| formula | system | functional | remark | transition level above valence band of amorphous Si3N4 (+2/+1) [eV] |
|---|---|---|---|---|
| Si dangling bond (backed by two N and one O) with P in place of the Si near the interface of SiO2 on Si3N4 | depth in a-Si3N4 = 0.7 Å, relative to interface 2 | HISS | one site in one model; the glass itself may hold the carrier; the defect moves or rebonds away from this site; the same calculation in HSE06 missed its lab check | 0.30 |